First-principles data

| Formula | Space group | Case | Method | Remark | DOS near EF (about ±0.4 eV) [states/eV per atom] |
|---|---|---|---|---|---|
| Sr2PdZn | R3m | - | DFT-r2SCAN | - | 0.617 |
| YCuAs2 (yttrium copper arsenide) | C2/m | Si dopant on an As site (Si_As) (4-fold site), 1 of 16 replaced | DFT-HSE06 | doubtful: the cells may differ in a second way, such as a distortion that only some of them made, so their differences needn't come from the stated change | 0.147 |